Compound  Symmetry  Case  measured  Functional  Remark  Result
intermetallic V7Co  No. 200  -  -  MACE-MPA-0 (machine-learned potential)  -  lowest optical phonon at the zone centre (negative if imaginary) 92.63 cm⁻¹
Ta12Os3Ir  I4/mmm  -  -  PBEsol  -  computed band gap 0.00 eV
intermetallic CoNi3  No. 139  -  -  MEAM (force field)  -  bulk modulus 195 GPa
Ti3AlN  Pm-3m  +1.2% uniaxial strain along [001]  -  BLYP  -  volume 14.5 Å³ per atom
intermetallic MgPd3Cu2  No. 164  -  -  PET-OMAD-S (machine-learned potential)  -  lowest optical phonon at the zone centre (negative if imaginary) 93.15 cm⁻¹
Ti8SiC3  R-3m  +1.2% biaxial strain in the (10-10) plane  -  r2SCAN  -  density of states within about 0.4 eV of the Fermi level 0.665 states/eV per atom; energy relative to the unstrained cell 2.486 meV/atom; mean in-plane stress, positive in tension 2.378 GPa
Sc6IrCo5  Cmmm  +4.5% uniaxial strain along [001], other dimensions held  -  HSE06  -  density of states within about 0.4 eV of the Fermi level 0.352 states/eV per atom; spin polarisation near the Fermi level -11.77 %; largest spin moment on one atom 1.436 μB
intermetallic Ga5Al3Bi8  No. 160  -  -  PBEsol+D3  doubtful: it includes the strain energy of another functional's geometry  formation energy 0.09 eV per atom
S  No. 154  +0.5% uniaxial strain along [0001]  unstrained S (S8 molecular solid, Fddd): density = 2.07 g/cm³ (298 K)  HSE06+D3  -  lattice constant a 8.020 Å; lattice constant c 4.348 Å; density 1.978 g/cm³; mean distance to the nearest neighbour 2.043 Å; shortest distance from S to its first shell of neighbours 2.041 Å; longest distance from S to its first shell of neighbours 2.046 Å
mercury hafnium nitride HgHfN2  No. 156  -  -  r2SCAN  -  electron effective mass 0.14 electron masses
intermetallic Ru7Co  No. 225  -  -  PBEsol  -  density of states within about 0.2 eV of the Fermi level 1.052 states/eV per atom
alpha-C3Mg2  -  at 3 GPa  -  mTASK  doubtful  hole mass (harmonic mean over directions) 1.238 m_e
vanadium platinum germanide VPt2Ge  No. 139  -  -  PBEsol  not the ground state  formation energy -0.37 eV per atom
BaO6SnTiZr  No. 99  -  -  PBEsol  doubtful  hole mass (harmonic mean over directions) 0.712 m_e
hafnium cobalt silicide Hf2Co3Si  No. 194  -  -  MACE-MPA-0 (machine-learned potential)  -  lowest optical phonon at the zone centre (negative if imaginary) 71.36 cm⁻¹
C8H18N2O4  No. 12  at 6 GPa  -  r2SCAN+D3(BJ)  without LO-TO splitting  highest zone-center phonon 3210 cm⁻¹
K2TlNbO4  I-42m  -  -  MS-PBEl  doubtful  electron effective mass 2.60 electron masses
intermetallic TaCoAg  No. 63  +1.6% uniaxial strain along [010], other dimensions held  -  r2SCAN  -  mean distance to the nearest neighbour 2.529 Å; shortest distance from Ag to its first shell of neighbours 2.578 Å; longest distance from Ag to its first shell of neighbours 3.394 Å
lead magnesium sulfide Pb3Mg2S5  No. 12  -  -  PBEsol  -  electron effective mass 0.24 electron masses
KSbSeTe  No. 160  -  -  r2SCAN  doubtful  hole mass (harmonic mean over directions) 1.122 m_e
C8H18N2Te4  No. 12  -0.75% biaxial strain in the (100) plane  -  HSE12  -  computed band gap 1.55 eV
intermetallic MnFe3Co3Pt  No. 99  -  -  LDA  not the ground state; doubtful  volume 10.6 Å³ per atom
AgCdFSe  No. 129  on the lattice of AgPbSeF  -  r2SCAN  -  mean distance to the nearest neighbour 2.641 Å; mean distance from the Cd site to its 4 nearest neighbours 2.428 Å
Al2B2NAs3  Amm2  -  -  r2SCAN  -  density of states within about 0.2 eV of the Fermi level 0.122 states/eV per atom